HSE06-D3(BJ)//r2SCAN+rVV10 with a ωB97M-V cluster correction predicts that the etch step (*Ge)SiI3 + I2(g) → *GeI + SiI4(g) (I2 breaking the last Si-Ge back bond) on (111) surface of germanium with every outermost atom terminated by a single hydrogen atom (1.25 nm² cell) (remark: r2SCAN+rVV10 missed its lab check on barriers; a lower path may exist) has an activation energy from the adsorbed state of 2.15 eV, a TS energy relative to isolated reactants of 1.57 eV, a reverse barrier height measured from the adsorbed product state of 3.32 eV and an overall barrier height (greatest energy of any state above any preceding one, desorption steps included) of 2.15 eV.

HSE06-D3(BJ)//r2SCAN+rVV10 gives the etch step (*F)2(*O)2(*OH)Zn → the surface without it + ZnF2(g) (ZnF2 leaving; once the site has reacted with 2 HF) on amorphous InGaZnO4 at zero adsorbate coverage (1.16 nm² cell) (remark: not checked against measurements; one patch of a glass that a learned potential made; other bonds change too; the products lie above the transition state; the saddle covers only part of the step) an E_a of 1.24 eV and an overall barrier height with desorption, max(E_j − E_i) for state j after state i of 2.82 eV.

rev-vdW-DF2//r2SCAN+rVV10 gives the reaction SiHCl3(g) → SiHCl2* + Cl* (dissociative adsorption) at the two atoms of one dimer (bare Si and bare Si) on otherwise Cl-terminated Si(001)-(2×1) (2.36 nm² cell) (remark: r2SCAN+rVV10 missed its lab check on barriers) an activation energy from the adsorbed state of 0.30 eV, an E_TS relative to separated reactants of -0.30 eV, a reverse activation energy of 1.67 eV and an overall energy barrier (largest rise from any state to a later one) of 0.30 eV.

rev-vdW-DF2//r2SCAN+rVV10 gives the reaction Al(CH3)3(g) + NH2* → NH(Al(CH3)2)* + CH4(g) (exchange with a surface group; the two bonds swap partners) at a surface Ga atom on otherwise bare GaN(10-10) (a neighbouring N bears H, 1.32 nm² cell) (remark: not checked against measurements) an activation energy from the adsorbed state of 1.71 eV, an E_TS relative to separated reactants of -0.35 eV and an activation energy of the reverse reaction starting from the adsorbed products of 1.41 eV.